Simulation summary

layered hexagonal AlN, (101̄0)-plane biaxial strain: -0.75% by SevenNet-l3i5 (machine-learned potential) => E_strained − E_unstrained 0.941 meV atom⁻¹, average in-plane stress (σxx + σyy)/2 (tensile > 0) -2.055 GPa
Sr₂TiNbO₆ (strontium titanium niobium oxide) in P4/mmm, #123, ε_[001] = +2.4%, uniaxial by PET-MAD-S 1.6 (machine-learned potential) => E_strained − E_unstrained 5.950 meV atom⁻¹, uniaxial normal stress (compression negative) 6.168 GPa
YScInN₃ (yttrium scandium indium nitride) in I4mm, #107, +2% biaxial strain parallel to (100), zero out-of-plane strain by PET-OMAD-S (machine-learned potential) => E_strained − E_unstrained 12.11 meV atom⁻¹, average in-plane stress (σxx + σyy)/2 (tensile > 0) 7.345 GPa
PbBi in P4/mmm, -3% biaxial strain in the (110) plane by PET-OMAD-S (machine-learned potential) => E_strained − E_unstrained 5.397 meV atom⁻¹, average in-plane stress (σxx + σyy)/2 (tensile > 0) -1.051 GPa
matlockite-type SrFCl in P4/nmm, +1.2% biaxial strain in the (001) plane by PET-MAD-S 1.6 (machine-learned potential) => E_strained − E_unstrained 1.285 meV atom⁻¹, average in-plane stress (σxx + σyy)/2 (tensile > 0) 0.843 GPa
ordered Ga₀.₅Al₀.₅P₀.₅As₀.₅ in P3m1, #156, (0001)-plane biaxial strain: -1% by GFN1-xTB (tight binding) => E_strained − E_unstrained 1.960 meV atom⁻¹, average in-plane stress (σxx + σyy)/2 (tensile > 0) -1.448 GPa
Pb₇S₆Se in C2/m, #12, ε_[001] = -1%, uniaxial by CHGNet 0.3.0 (machine-learned potential) => E_strained − E_unstrained 0.128 meV atom⁻¹, uniaxial normal stress (compression negative) -0.174 GPa
CdPbSeTe in R3m, #160, -1.5% biaxial strain parallel to (0001), zero out-of-plane strain by PET-MAD-S 1.6 (machine-learned potential) => E_strained − E_unstrained 4.596 meV atom⁻¹, average in-plane stress (σxx + σyy)/2 (tensile > 0) -1.767 GPa
fcc Ag, ε_[110] = -3%, uniaxial by EAM (force field) => E_strained − E_unstrained 5.887 meV atom⁻¹, uniaxial normal stress (compression negative) -3.938 GPa
Ti₄C₃N in R3̄m, #166, (0001)-plane biaxial strain: +1.5% by MACE-MPA-0 (machine-learned potential) => E_strained − E_unstrained 7.994 meV atom⁻¹, average in-plane stress (σxx + σyy)/2 (tensile > 0) 8.332 GPa
ordered Ge₀.₅Si₀.₅O₂ in Cmmm, #65, (001)-plane biaxial strain: +1.6% by SevenNet-l3i5 (machine-learned potential) => E_strained − E_unstrained 5.569 meV atom⁻¹, average in-plane stress (σxx + σyy)/2 (tensile > 0) 6.127 GPa
ordered W₀.₅Mo₀.₅S₂ in P3̄m1, #164, (0001)-plane biaxial strain: +0.5% by PBE+D3(BJ) => E_strained − E_unstrained 0.784 meV atom⁻¹, average in-plane stress (σxx + σyy)/2 (tensile > 0) 1.435 GPa
tetragonal rutile SnO₂, ε_[100] = +0.75%, uniaxial by r²SCAN => E_strained − E_unstrained 0.240 meV atom⁻¹, uniaxial normal stress (compression negative) 1.038 GPa
CuAgAl2Se4 in I-4, +2% biaxial strain in the (001) plane, other dimensions held by MACE-MPA-0+D3(BJ) (machine-learned potential) => E_strained − E_unstrained 7.353 meV atom⁻¹, average in-plane stress (σxx + σyy)/2 (tensile > 0) 2.442 GPa
LaAsTe in Pnma, +3.6% biaxial strain in the (001) plane by r²SCAN => E_strained − E_unstrained 26.51 meV atom⁻¹, average in-plane stress (σxx + σyy)/2 (tensile > 0) 3.868 GPa
SnPtS₄ (tin platinum sulfide) in P3̄m1, #164, (0001)-plane biaxial strain: +2.25% by PET-OMAD-S+D3(BJ) (machine-learned potential) (remark: doubtful: it relaxed to a cell whose proportions differ from the given one's by over 8%) => E_strained − E_unstrained 8.811 meV atom⁻¹, average in-plane stress (σxx + σyy)/2 (tensile > 0) 3.511 GPa